Task: estimate the PBEsol result for VFeCoRh [Pmmm].
Answer: calculated band gap 0.00 eV

Q: What does optB88-vdW give for ZrTaNbReS8 [Cm]?
A: The calculated band gap is 0.00 eV.

Q: What does HSE06 give for tetragonal LuZrInAl [No. 99]?
A: The calculated band gap is 0.00 eV.

Task: estimate the MS-B86bl result for rhombohedral YSc3O6 [No. 148].
Answer: calculated band gap 4.50 eV

Q: What does rVV10 give for triclinic C16H11ClO [No. 1] (uniaxially strained by +0.75% along [010])?
A: The calculated band gap is 2.13 eV.

Task: estimate the HSE06+D3(BJ) result for orthorhombic C4H3F2N [No. 61] (P = 2 GPa).
Answer: calculated band gap 4.55 eV

Q: What does HSE06+D3(BJ) give for monoclinic C20H8N2S4 [No. 4] (P = 3 GPa)?
A: The calculated band gap is 2.27 eV.

Task: estimate the PBEsol+D3 result for TlMgSbBr6 [P312] (at 0.5 GPa).
Answer: calculated band gap 2.56 eV

Q: What does HSE06 give for CaTiIrAl [P4/nmm] (-0.5% biaxial strain in the (110) plane)?
A: The calculated band gap is 0.00 eV.

Q: What does HISS give for orthorhombic LaFeSi2 [No. 63]?
A: The calculated band gap is 0.00 eV.

Task: estimate the SCAN result for hexagonal Ti4InAs3 [No. 194].
Answer: calculated band gap 0.00 eV

Q: What does r²SCAN give for RePt5 [P-62m]?
A: The calculated band gap is 0.00 eV.